First-principles data

monoclinic AgMg2Zn2 [No. 15]
functional: r²SCAN
Ag 4d orbital occupancy per atom: 9.9
normalized first moment of the occupied Ag 4d projected density of states about E_F: -5.48 eV
Zn 3d orbital occupancy per atom: 10
normalized first moment of the occupied Zn 3d projected density of states about E_F: -7.71 eV

monoclinic AgBi2Sr2 [No. 12]
functional: r2SCAN+rVV10
Ag 4d orbital occupancy per atom: 9.9
normalized first moment of the occupied Ag 4d projected density of states about E_F: -4.98 eV
Bi 6s orbital occupancy per atom: 1.8
normalized first moment of the occupied Bi 6s projected density of states about E_F: -10.92 eV
Bi 6p orbital occupancy per atom: 4.4
normalized first moment of the occupied Bi 6p projected density of states about E_F: -2.25 eV

CoIr2Ga3 [P4/mmm]
functional: r²SCAN
Co 3d orbital occupancy per atom: 8.0
normalized first moment of the occupied Co 3d projected density of states about E_F: -2.00 eV
Ir 5d orbital occupancy per atom: 8.1
normalized first moment of the occupied Ir 5d projected density of states about E_F: -3.40 eV
Ga 4s orbital occupancy per atom: 1.0
normalized first moment of the occupied Ga 4s projected density of states about E_F: -8.32 eV

CaIn2SnO6 [R3]
functional: r²SCAN
In 5s orbital occupancy per atom: 0.6
occupied In 5s band center relative to the valence band maximum: -4.46 eV
In 5p orbital occupancy per atom: 0.7
occupied In 5p band center relative to the valence band maximum: -2.55 eV
Sn 5s orbital occupancy per atom: 0.7
occupied Sn 5s band center relative to the valence band maximum: -5.67 eV

orthorhombic CaH4Zn [No. 63]
functional: r²SCAN
Zn 3d orbital occupancy per atom: 10
occupied Zn 3d band center relative to the valence band maximum: -5.46 eV
H 1s orbital occupancy per atom: 1.6
occupied H 1s band center relative to the valence band maximum: -2.19 eV

orthorhombic CrRhV6 [No. 65]
functional: r²SCAN
V 3d orbital occupancy per atom: 4.0
normalized first moment of the occupied V 3d projected density of states about E_F: -1.56 eV
Cr 3d orbital occupancy per atom: 5.3
normalized first moment of the occupied Cr 3d projected density of states about E_F: -1.58 eV
Rh 4d orbital occupancy per atom: 8.2
normalized first moment of the occupied Rh 4d projected density of states about E_F: -3.82 eV

trigonal AsMoO6Sr [No. 149]
functional: r2SCAN+U
O 2p orbital occupancy per atom: 4.9
occupied O 2p band center relative to the valence band maximum: -3.63 eV

Ti7Co6 [R-3m]
functional: r²SCAN
Ti 3d orbital occupancy per atom: 3.0
normalized first moment of the occupied Ti 3d projected density of states about E_F: -1.81 eV
Co 3d orbital occupancy per atom: 7.9
normalized first moment of the occupied Co 3d projected density of states about E_F: -2.10 eV

tetragonal Ag2CsF7Hg2 [No. 139]
functional: r²SCAN
F 2p orbital occupancy per atom: 5.7
normalized first moment of the occupied F 2p projected density of states about E_F: -3.99 eV

monoclinic Rb2Se6Tc3 [No. 15]
functional: r2SCAN+rVV10
Rb 4p orbital occupancy per atom: 6.0
occupied Rb 4p band center relative to the valence band maximum: -11.33 eV
Tc 4d orbital occupancy per atom: 5.8
occupied Tc 4d band center relative to the valence band maximum: -3.21 eV
Se 4p orbital occupancy per atom: 4.5
occupied Se 4p band center relative to the valence band maximum: -2.97 eV

orthorhombic La6Pd5Pt [No. 71]
functional: r²SCAN
Pt 5d orbital occupancy per atom: 8.9
normalized first moment of the occupied Pt 5d projected density of states about E_F: -3.52 eV

tetragonal In5Ni2Ti [No. 139]
functional: r²SCAN
Ti 3d orbital occupancy per atom: 3.0
normalized first moment of the occupied Ti 3d projected density of states about E_F: -1.33 eV
Ni 3d orbital occupancy per atom: 9.0
normalized first moment of the occupied Ni 3d projected density of states about E_F: -1.75 eV
In 5s orbital occupancy per atom: 1.1
normalized first moment of the occupied In 5s projected density of states about E_F: -6.19 eV

Co2NiGa4 [I4/mmm]
functional: r²SCAN
Co 3d orbital occupancy per atom: 8.0
normalized first moment of the occupied Co 3d projected density of states about E_F: -2.01 eV
Ni 3d orbital occupancy per atom: 8.9
normalized first moment of the occupied Ni 3d projected density of states about E_F: -2.43 eV
Ga 4s orbital occupancy per atom: 1.1
normalized first moment of the occupied Ga 4s projected density of states about E_F: -7.53 eV

tetragonal Co3Ni2 [No. 123]
functional: r²SCAN
Co 3d orbital occupancy per atom: 7.7
normalized first moment of the occupied Co 3d projected density of states about E_F: -2.99 eV
Ni 3d orbital occupancy per atom: 8.8
normalized first moment of the occupied Ni 3d projected density of states about E_F: -2.42 eV

cubic CuHfRh2 [No. 225]
functional: r²SCAN
Hf 5d orbital occupancy per atom: 2.8
normalized first moment of the occupied Hf 5d projected density of states about E_F: -3.02 eV
Rh 4d orbital occupancy per atom: 8.4
normalized first moment of the occupied Rh 4d projected density of states about E_F: -2.44 eV
Cu 3d orbital occupancy per atom: 9.7
normalized first moment of the occupied Cu 3d projected density of states about E_F: -2.14 eV

monoclinic C13H15N3O3 [No. 9]
functional: r2SCAN+rVV10
N 2p orbital occupancy per atom: 3.9
occupied N 2p band center relative to the valence band maximum: -4.60 eV